Simulation summary

Co [P63/mmc, no. 194], randomly located oxygen interstitial defects (O_i), 6.2 per 100 lattice sites, begun with parallel moments, atoms at rest, averaged over directions
functional: PBEsol + Kubo-Greenwood
remark: not checked against measurements
spin-resolved residual resistivity for spin aligned with the starting magnetization: 170 μΩ cm
residual resistivity ρ_↓ of the spin channel antiparallel to the initial magnetic moments: 110 μΩ cm

amorphous Co65Al35, melt-quenched, begun with parallel moments, atoms at rest
functional: LDA + Kubo-Greenwood on PBEsol geometries
remark: the same calculation in PBEsol missed its lab check on glasses; one sample is partly crystalline; a learned potential made the glass
residual resistivity of one spin channel alone (spin parallel to the starting moments): 200 μΩ cm
residual resistivity of one spin channel alone (spin antiparallel to the starting moments): 300 μΩ cm

Os2Al3 [I4/mmm, no. 139], anti-site disordering, long-range order parameter 0.00, where 1 is ordered and 0 random, begun with parallel moments, atoms at rest, averaged over directions
functional: PBEsol + Kubo-Greenwood
remark: not checked against measurements; the lattice partly rebuilt itself on relaxing; a cell changed shape, which a film might not allow
spin-resolved residual resistivity for spin aligned with the starting magnetization: 560 μΩ cm
residual resistivity ρ_↓ of the spin channel antiparallel to the initial magnetic moments: 560 μΩ cm